Task: estimate the LAK on r2SCAN geometries result for an O atom (bonded to 1 Ga and 2 Zn; 2.64 Å from the defect) at interstitial H (charge -1; as H on metal; nearest metals Ga at 1.6 Å, Zn at 1.9 Å, Zn at 2.6 Å, Ga at 2.7 Å and Ga at 3.1 Å) in amorphous oxide with a metal composition of In:Ga:Zn = 1:3:6 (remark: such values missed their lab check; a learned potential made the glass; usually not the lowest form at this charge).
Answer: ¹⁷O C_Q 3.86 MHz

Task: estimate the transition-state theory on ωB97M-V//r2SCAN+rVV10 result for the reaction O-Hf(C5H5)(NMe2)2* + NH3 → O-Hf(C5H5)(NH2)(NMe2)* + HNMe2 (co-reactant's ligand exchange; following O-H* + HfCp(NMe2)3 → O-Hf(C5H5)(NMe2)2* + HNMe2; the grafted Hf is bonded to one O of the surface) on α-cristobalite SiO₂(101) with 4.9 Q3 silanols (single Si-OH) per nm² (periodic surface cell, 1.63 nm²) (remark: r2SCAN+rVV10 missed its lab check on barriers; a higher saddle may lie on the way; a lower path may exist).
Answer: base-10 logarithm of the per-site rate (s⁻¹, per free site) of barrier crossing from the gas at 1 Torr and 100 °C -4.1, base-10 logarithm of the per-site rate (s⁻¹, per free site) of barrier crossing from the gas at 1 Torr and 200 °C -2.8, base-10 logarithm of the per-site rate (s⁻¹, per free site) of barrier crossing from the gas at 1 Torr and 300 °C -2.0, base-10 logarithm of the per-site rate (s⁻¹, per free site) of barrier crossing from the gas at 1 Torr and 400 °C -1.3, common logarithm of the rate constant in s⁻¹ for the adsorbed reactant to cross the barrier at 100 °C -1.6 and common logarithm of the rate constant in s⁻¹ for the adsorbed reactant to cross the barrier at 200 °C 1.3